crystal & symmetry & case & functional & remark & result \\
\hline
Si2CN4 & Aea2 & Re on Si's site & r2SCAN with HSE06 band edges & - & zero phonon line (electron capture at charge +1) 3.33 eV; relaxation energy (electron capture at charge +1) 0.59 eV; mean phonon energy (electron capture at charge +1) 117 meV; classical barrier to nonradiative capture (electron capture at charge +1) 3.18 eV; emission width at 300 K (electron capture at charge +1) 0.63 eV \\
HfZrO4 & Pc & pair made of a C atom occupying an O lattice site and a C atom occupying an O lattice site, polar orthorhombic phase, Hf and Zr in alternate (001) planes, charge +1, spin 1/2, on the O site with 2 Hf and 2 Zr at a mean 2.19 Å and the O site with 2 Hf and 2 Zr at a mean 2.19 Å, about C1 symmetry, nucleus: Hf with 7 O at 2.05 to 2.26 Å, 4.72 Å from the atom with the most spin & DD-PBE0 on HSE06 geometries & hardly checked against measurements for such a metal; this charge is never the stable one; the isotropic part lacks core polarization & isotropic ¹⁷⁷Hf hyperfine coupling a 10.5 MHz; axial ¹⁷⁷Hf hyperfine coupling b (A∥ = a + 2b) 0.72 MHz \\
3C-SiC & - & S atom occupying a C lattice site, net charge: +1, unpaired electrons: 1 & DFT (r2SCAN) & sensitive to a small gap between the defect's levels & on-site force constant of S (in any direction) 19.1 eV/Å² \\
vanadium-doped 2H-MoS2 (P63/mmc) at a doping level of 5.8×10²⁰ atoms/cm³ (3.12% Mo-site substitution) & - & layered bulk crystal, periodically repeated neutral dopants, lattice parameters fixed at the undoped r2SCAN+rVV10 values & r2SCAN on r2SCAN+rVV10 geometries & not checked against measurements & change from spin-orbit coupling in the Fermi level's depth in the band (undoped host with as many holes in rigid bands) 0.000 eV \\
bare Cu(111) & - & intact adsorbed tBuNH2, coverage 1.14 per nm² & r2SCAN on r2SCAN+rVV10 geometries & - & work function with the adsorbate 3.53 eV \\
unmodified silver (111) & - & ordered monolayer of the phosphonic acid C7H9O3P (R-PO(OH)2 → RPO3H* + ½ H2, R = benzyl) & rev-vdW-DF2 & this kind of calculation missed its lab check & packing density with the lowest energy per molecule (out of 3.47, 3.97 and 4.63) 4.63 molecules/nm² \\
gallium zinc oxide (amorphous, 5 Ga per 1 Zn) & - & O atom (bonded to 3 Ga; 3.21 Å from the defect) at interstitial H (charge -1; as a hydroxyl; nearest metals Ga at 2.3 Å, Ga at 2.3 Å, Zn at 3.0 Å, Ga at 3.0 Å and Ga at 3.1 Å) & HSE06 on r2SCAN geometries & such values missed their lab check; a learned potential made the glass; the structure isn't a minimum in HSE06; metals trap two of the electrons & quadrupole coupling C_Q of ¹⁷O 5.94 MHz \\
Ge(SiH3)(OH)F-SiH3 + H2O2 reaction in water (Ge–Si bond oxidation, cluster model of SiGe) & - & stepwise oxidation mechanism, 3 additional explicit waters, etchant concentration 1 mol/L & ωB97M-V/C-PCM//B3LYP-D4 & this method missed its lab check; rough, as its top isn't a saddle; ωB97M-V's barriers for Ge and SiGe are far above those from measured etch rates & Gibbs energy barrier at 25 °C (largest rise from the reactants or any minimum reached first) 81.5 kJ/mol; log10 of the Eyring rate per bond in s⁻¹ (25 °C, 1 mol/L of etchant) -1.5 \\
Al3O3N in the amorphous state & - & one triplet O2 molecule & rev-vdW-DF2 on r2SCAN+rVV10 geometries & not checked against measurements; a learned potential made the glass; the search can miss sites where the gas takes an electron or reacts; in some cells the gas is partly an ion, which semilocal DFT favours, or another electronic state may be lower, or some of the gas's spin passes to the glass & solution energy at the lowest site (from the free gas, negative if bound, median over 5 cells) 1.22 eV \\
gallium zinc oxide (amorphous, 1 Ga per 1 Zn) & - & Zn atom (neighbours O at 1.85, 1.92 and 1.95 Å; nearest metal Ga at 2.64 Å; 2.34 Å from the defect) at an O vacancy (charge +2; the missing O was bonded to 1 Ga and 3 Zn; nearest metals Ga at 2.1 Å, Zn at 2.2 Å, Zn at 2.3 Å, Zn at 2.4 Å and Zn at 3.7 Å) & r2SCAN ΔSCF & not checked against measurements; a learned potential made the glass; without the cell's charged background, about 0.2 eV higher per unit of positive charge & core-level Zn 2p binding-energy shift (relative to its element's mean in the defect-free film) 1.33 eV \\
TaB2 & P6/mmm & Mn atom occupying a Ta lattice site & PBEsol on r2SCAN geometries & not checked against measurements & solution energy (against bulk Mn and bulk Ta) 1.23 eV \\
Ru & Fm-3m & fully relaxed (001)[110] shear deformation & DFT (r2SCAN) & this method missed its lab check; in r2SCAN an instability sets in before the peak & ideal shear strength (first peak of the true stress) 36.8 GPa; ratio of the ideal strength to the shear modulus 0.144 \\
amorphous phase of In-Ga-Zn-O with 2:1:3 cation stoichiometry & - & In atom (neighbours O at 2.07, 2.07, 2.12, 2.13 and 2.19 Å; nearest metal Zn at 2.92 Å; 2.51 Å from the defect) at interstitial H (charge +1; as a hydroxyl; nearest metals Ga at 2.5 Å, In at 2.5 Å, Ga at 2.8 Å, Zn at 2.9 Å and In at 2.9 Å) & LAK on r2SCAN geometries & such values missed their lab check, which had only other elements; a learned potential made the glass & quadrupole coupling C_Q of ¹¹⁵In 267 MHz; field-gradient asymmetry η 0.19 \\
gaseous AuMe(CNMe) & - & name: methyl(methyl isocyanide)gold & G0W0@ωB97X-D3(BJ)//ωB97X-D3(BJ) & not checked against measurements & binding energy of occupied level 1 (counted from the highest, with levels of like energy grouped) 8.5 eV; binding energy of occupied level 2 (counted from the highest, with levels of like energy grouped) 10.1 eV; binding energy of occupied level 3 (counted from the highest, with levels of like energy grouped) 10.2 eV; binding energy of occupied level 4 (counted from the highest, with levels of like energy grouped) 10.2 eV; binding energy of occupied level 5 (counted from the highest, with levels of like energy grouped) 12.8 eV; binding energy of occupied level 6 (counted from the highest, with levels of like energy grouped) 13.8 eV \\
NH3* → NH2* + H* on Mo(321) precovered with 3.6 N(CH3)2/nm² & - & in-plane cell area 1.11 nm² & r2SCAN+rVV10//rev-vdW-DF2 & the same calculation in rev-vdW-DF2 missed its lab check on clean surfaces' barriers; any barrier to entering the layer is left out & energy of the transition state relative to the gas-phase reactant -0.15 eV \\
F replacing N near the interface of Si3N4 on the polar GaN surfaces & - & interface 1 (Si3N4 on Ga-polar GaN(0001)), 3.2 Å into the GaN & hybrid DFT (HSE06) & one site in one model; this method missed its lab check & transition level above valence band of GaN (+2/0) 2.53 eV \\
Si2Cl6 adsorbed on the Co/Si-terminated (100) surface of CoSi precovered with Co at 20.5 nm⁻² & - & in-plane cell area 1.17 nm² & rev-vdW-DF2 & this method missed its lab check on clean surfaces; it may split as it lands & adsorption energy (negative if bound) -0.93 eV \\
indiffusion of atomic hydrogen at the nickel/silicon-terminated NiSi(111) surface & - & cell axes with b < a < c, weakest-bound atom of 10.4 H/nm² adsorbed (8 per cell), the other adatoms kept on the surface, from the most stable site within the top 2.15 Å to the most stable site 2.15–4.3 Å below the surface & RPBE on rescaled rev-vdW-DF2 geometries & not checked against measurements; not the effective barrier, as the route passes a lower minimum that would trap the atom & energy of the saddle point relative to the starting site (without zero-point energy) 0.84 eV \\
h-BN & P63/mmc & pair made of a Si atom occupying a B lattice site and a Mg atom occupying a B lattice site, at the measured lattice, charge +1, spin 1/2, about C1 symmetry, nucleus: N with 1 B at 1.39 Å, 1 Si at 1.63 Å and 1 Mg at 1.97 Å, 2.6 Å from the atom with the most spin & hybrid DFT (HSE06) & - & net p spin on the atom (in its PAW sphere) 0.079 electrons \\
Ge4SeS3 & P-1 & Hf atom occupying a Ge lattice site, alloy with ordered site occupancy, 2i crystallographic site with 3 adjacent sulfur atoms, 2.44 Å away on average & r2SCAN+rVV10 & the spin is unsure & unpaired electrons (charge +2) 0.0; unpaired electrons (charge +1) 1; unpaired electrons (charge 0) 0.0; local moment on the Hf atom (charge +1, in its PAW sphere) 0.39 μB \\
InAl7N8 & Cm & Li atom occupying an Al lattice site, ordered alloy, Wyckoff position 2a, coordinated by 4 N at an average distance of 1.91 Å & hybrid DFT (HSE06) & - & distance from the Li atom to its nearest neighbour, N (charge 0) 1.89 Å; displacement of the Li atom from the lattice site (charge 0) 0.24 Å; distance from the Li atom to its nearest neighbour, N (charge -1) 2.00 Å; displacement of the Li atom from the lattice site (charge -1) 0.20 Å; distance from the Li atom to its nearest neighbour, N (charge -2) 2.03 Å; displacement of the Li atom from the lattice site (charge -2) 0.01 Å \\
Si–O bond cleavage in the silicon oxynitride cluster model Si(NH2)(OH)2-OSiH3 by H2PO4⁻ in aqueous solution & - & 3 added explicit waters, c(etchant) = 1 mol/L, along the associative path & r2SCAN-D4/SMD//B3LYP-D4 & this method missed its lab check & Gibbs energy of the reactant complex relative to the separated reactants (25 °C) 1.2 kJ/mol; Gibbs energy of the first transition state relative to the separated reactants (Si-O forms and H transfer, 25 °C) 14.6 kJ/mol; Gibbs energy of the intermediate relative to the separated reactants (adduct, 25 °C) -41.2 kJ/mol; Gibbs energy of the second transition state relative to the separated reactants (Si-O breaks and H transfer, 25 °C) 28.8 kJ/mol; Gibbs energy of the product complex relative to the separated reactants (25 °C) 14.5 kJ/mol \\
surface reaction CH3CH* → CH2CH* + H* on aluminum-terminated D023-ZrAl3(110) & - & - & rev-vdW-DF2 & not checked against measurements & reaction energy (each species adsorbed separately) 0.49 eV \\
(0001) surface of β-Si3N4 bearing 6.0 NH2 and 6.0 NH per square nanometer & - & band of the antisymmetric C-H stretch of CH2 bonded to C and Ru (2 modes per cell) at the reacting site after the step Ru(dmbd)(CO)3 → Ru(dmbd)(CO)2* + CO (dmbd = 2,3-dimethylbutadiene), in-plane cell area of 1.5 nm² & rev-vdW-DF2 & not checked against measurements; the product may have lower forms & infrared intensity (per cell, field normal to the surface) 3.9 km/mol \\